Computed values

At the r²SCAN+rVV10 level, Tl₂Po₅ [C2/m, #12] shows an interband contribution to ε_2 at 0.5 eV of 48, an interband contribution to ε_2 at 0.75 eV of 20, an interband contribution to ε_2 at 1 eV of 15, an interband contribution to ε_2 at 1.25 eV of 17, an interband contribution to ε_2 at 1.5 eV of 21 and an interband contribution to ε_2 at 2 eV of 22.

According to r²SCAN+U, Fe₂Pb₃F₁₂ [P1̄, #2] has a G of 24.1 GPa, a Young's modulus of 60.5 GPa, a Poisson coefficient of 0.26, a density ρ of 6.66 g/cm^3, an incompressibility K of 40.5 GPa and an A^U of 0.91.

According to r2SCAN meta-GGA, Cu₂Ni₂La [I4/mmm, #139] has a ρλ along the worst axis of 17.2 ×10⁻¹⁶ Ω m².

According to r2SCAN meta-GGA, Mo₂LuCsO₈ [P3̄m1, #164] has an average net Bader charge per Cs atom of 0.91 e, an average net Bader charge per Lu atom of 2.31 e, an average net Bader charge per Mo atom of 2.73 e and an average net Bader charge per O atom of -1.09 e.

At the r2SCAN meta-GGA level, Sn₂Mg₂Ca [I4/mmm, #139] shows an optical reflectivity R at 450 nm of 49 %, an optical reflectivity R at 550 nm of 56 %, an optical reflectivity R at 633 nm of 55 % and an optical reflectivity R at 650 nm of 54 %.

According to r2SCAN meta-GGA, Cu₆Zr₂Mg [P6/mmm, #191] has a real part ε_1 of the complex permittivity for 633 nm light of -10 and an ε_2 at 633 nm of 15.

According to r²SCAN+rVV10, C26H22MnN12 [P-1] has a manganese electric field gradient (V_zz) of 1.41 ×10²¹ V/m², an asymmetry parameter η of the Mn EFG tensor of 0.91, a magnitude of e²qQ/h at the Mn site of 11.2 MHz and a highest ν_NQR(Mn) of 3.02 MHz.

According to r²SCAN+U, Ce2AcUO8 [Pmmm] has a ΔH_f of -3.71 eV atom⁻¹.

At the r2SCAN meta-GGA level, lithium orthoplumbate [Cmcm, #63] shows a lead electric field gradient (V_zz) of 21.7 ×10²¹ V/m² and an asymmetry parameter η of the Pb EFG tensor of 0.07.

According to r²SCAN+rVV10, C₈H₂₀AlNO [P1̄, #2] has a volume of 8.1 Å^3/atom.

According to r2SCAN meta-GGA, Cu₄Pd₅Ti [P4/mmm, #123] has an interband contribution to ε_2 at 3 eV of 13 and an interband contribution to ε_2 at 5 eV of 6.9.

At the r2SCAN meta-GGA level, Ni₂Ca₃As₃ [Cmcm, #63] shows an optical absorption per unit volume of a small spherical particle in water between 400 and 700 nm of 16 μm²/μm³ and an optical absorption per unit volume of a small spherical particle in water between 700 and 1350 nm of 11 μm²/μm³.